Calculated properties

DFT-PBEsol run on Co2PdAu5Ni6 (space group C2, #5) finished: mean distance from Pd to its 12 nearest neighbours = 2.766 Å, mean distance from Au to its 12 nearest neighbours = 2.722 Å
DFT-r2SCAN run on Ni3PdAu3In2 (space group Cm, #8) finished: mean distance from Pd to its 12 nearest neighbours = 2.810 Å, mean distance from Ni to its 12 nearest neighbours = 2.789 Å
DFT-r2SCAN run on FeCo6NiPd (space group Cm) finished: mean distance from Pd to its 12 nearest neighbours = 2.578 Å, mean distance from Ni to its 12 nearest neighbours = 2.523 Å
DFT-r2SCAN run on Ir6Pt4NiPd (space group P-1) finished: mean distance from Pd to its 12 nearest neighbours = 2.736 Å
DFT-r2SCAN run on Pd3Pt2Ag3 (space group Amm2, #38) finished: mean distance from Pd to its 12 nearest neighbours = 2.807 Å
DFT-r2SCAN run on Ag2Cu2Pd (space group Amm2, #38) finished: mean distance from Pd to its 12 nearest neighbours = 2.745 Å
DFT-PBEsol run on CrPd5Ru3 (space group Imm2) finished: mean distance from Pd to its 12 nearest neighbours = 2.700 Å
DFT-r2SCAN run on Fe5CoPdPt3 (space group Pmm2) finished: mean distance from Pd to its 12 nearest neighbours = 2.695 Å
DFT-PBEsol run on Pd11PtAl4 (space group Amm2) finished: mean distance from Pd to its 12 nearest neighbours = 2.741 Å
DFT-r2SCAN run on Ni7PdAu6Al2 (space group C2, #5) finished: mean distance from Pd to its 12 nearest neighbours = 2.729 Å, mean distance from Ni to its 12 nearest neighbours = 2.688 Å
DFT-r2SCAN run on CuPd5AuSn (space group Amm2) finished: mean distance from Pd to its 12 nearest neighbours = 2.801 Å
DFT-r2SCAN run on Co4Ru2NiPdCu6 (space group Amm2, #38) finished: mean distance from Pd to its 12 nearest neighbours = 2.575 Å
DFT-r2SCAN run on Ni5Pd3Au6Al2 (space group C2, #5) finished: mean distance from Pd to its 12 nearest neighbours = 2.744 Å, mean distance from Ni to its 12 nearest neighbours = 2.723 Å
DFT-PBEsol run on Cr2Pd3Pt3 (space group Fmmm, #69) finished: mean distance from Pd to its 12 nearest neighbours = 2.718 Å
DFT-r2SCAN run on CrFePd5Pt (space group Amm2, #38) finished: mean distance from Pd to its 12 nearest neighbours = 2.745 Å
DFT-r2SCAN run on Ir4Cu3Pd (space group C222, #21) finished: mean distance from Pd to its 12 nearest neighbours = 2.671 Å
DFT-r2SCAN run on Cu6Pd2Sn3 (space group C2/m, #12) finished: mean distance from Pd to its 12 nearest neighbours = 2.758 Å, mean distance from Cu to its 12 nearest neighbours = 2.756 Å
DFT-PBEsol run on Fe6PdPt3Ni4 (space group P1, #1) finished: mean distance from Pd to its 12 nearest neighbours = 2.595 Å
DFT-r2SCAN run on LuPd3Au (space group Cm) finished: mean distance from Pd to its 12 nearest neighbours = 2.883 Å, mean distance from Au to its 12 nearest neighbours = 2.888 Å
DFT-r2SCAN run on Ag5PdAl (space group P1, #1) finished: mean distance from Pd to its 12 nearest neighbours = 2.852 Å
DFT-PBEsol run on Co4Fe4Pd3PtNi4 (space group C2/m, #12) finished: mean distance from Pd to its 12 nearest neighbours = 2.563 Å, mean distance from Pt to its 12 nearest neighbours = 2.565 Å
DFT-r2SCAN run on Mg4Pt2Ag5Pd (space group Cm, #8) finished: mean distance from Pd to its 12 nearest neighbours = 2.883 Å, mean distance from Ag to its 12 nearest neighbours = 2.871 Å
DFT-r2SCAN run on Au4Li2Pd (space group Immm, #71) finished: mean distance from Pd to its 12 nearest neighbours = 2.825 Å
DFT-r2SCAN run on CoPdPt3Ni4 (space group Fmm2, #42) finished: mean distance from Pd to its 12 nearest neighbours = 2.653 Å